Simulation summary

- In₂O₃ (cubic, Ia-3) with a substitutional Hf content of 4.8×10²⁰/cm³ (1.56% of In lattice sites), periodic array of neutral dopants, site beside 6 O, at the undoped r2SCAN lattice, site symmetry 2: r2SCAN meta-GGA (remark: the same calculation in HSE06 missed its lab check; another form is close in energy, and other methods may prefer it) [m_opt(SOC) − m_opt(no SOC)]/m_opt(no SOC) for the rigid-band pristine host with the same number of electrons 0.0 %
- arsenic-doped diamond (Fd-3m, 0.781% of C sites substituted, 1.4×10²¹ cm⁻³), periodic array of neutral dopants, at the undoped r2SCAN lattice: r2SCAN meta-GGA (remark: the same calculation in HSE06 missed its lab check) [m_opt(SOC) − m_opt(no SOC)]/m_opt(no SOC) for the rigid-band pristine host with the same number of electrons 0.0 %
- P-4m2 phase of GaAlAs₂ with silicon substituted for 1.56% of its arsenic atoms (3.4×10²⁰ dopants per cm³), ordered alloy, periodic array of neutral dopants, at the undoped r2SCAN lattice: r2SCAN meta-GGA (remark: the same calculation in HSE06 missed its lab check) change in m_opt with SOC relative to without SOC (undoped host, RBA, matched hole density) 23 %
- cubic SrTiO₃ (Pm-3m) with F at 2.08% of the O positions and a dopant density of 1.0 × 10²¹ /cm³, periodic array of neutral dopants, at the undoped r2SCAN lattice: r2SCAN meta-GGA (remark: the same calculation in HSE06 missed its lab check; forms that distort the whole host were lower) [m_opt(SOC) − m_opt(no SOC)]/m_opt(no SOC) for the rigid-band pristine host with the same number of electrons 1 %
- InSb (F-43m) with Se on 1.56% of the Sb sites (2.3×10²⁰ cm⁻³), periodic array of neutral dopants, at the undoped r2SCAN+rVV10 lattice: r2SCAN meta-GGA (remark: the same calculation in HSE06 missed its lab check) [m_opt(SOC) − m_opt(no SOC)]/m_opt(no SOC) for the rigid-band pristine host with the same number of electrons 0.0 %
- bulk SiGe (F-43m) in which Zn substitutes for 6.25% of the Si (N_Zn = 1.5×10²¹ cm⁻³), ordered alloy, periodic array of neutral dopants, at the undoped r2SCAN lattice: r2SCAN meta-GGA (remark: the same calculation in HSE06 missed its lab check) change in m_opt with SOC relative to without SOC (undoped host, RBA, matched hole density) 3 %